When SiO2 (amorphous) is measured, the ionisation energy is 9.4 eV. DFT (LDA) gives the (110) surface of orthorhombic tridymite (SiO2) (C2221) (4.4 Å film) an ionization potential of 8.67 eV.

PBE+D3(BJ) gives a sheet of 1T-PtSe2 (P-3m1) (2 layers) an ionization potential of 4.79 eV.

DFT-PBEsol gives a two-dimensional (2D) nanosheet of ScBiSb2Te6 (remark: doubtful) an ionization potential of 4.87 eV.

DFT-PBEsol gives the (100) facet of ZrTiO4 (zirconium titanate) (I-4m2) (d_slab = 7.8 Å) an ionization potential of 6.82 eV.